| Formula | Space group | Method | Remark | Result |
|---|---|---|---|---|
| MoIrP | Pnma | r²SCAN | - | elastic constant (C11) 380 GPa; elastic constant (C12) 175 GPa; elastic constant (C13) 233 GPa; elastic constant (C22) 433 GPa; elastic constant (C23) 150 GPa; elastic constant (C33) 488 GPa |
| AgCuTi₄ | P4/mmm, no. 123 | r²SCAN | metallic, and in good metals electrons carry most of the heat | electronic thermal conductivity by Wiedemann Franz at 300 K 18 W/(m K); bulk over shear modulus 2.38; longitudinal sound speed 5.65 km/s; transverse sound speed 2.93 km/s; mean sound speed 3.28 km/s; Debye temperature 387 K; minimum lattice thermal conductivity 1.0 W/(m K) |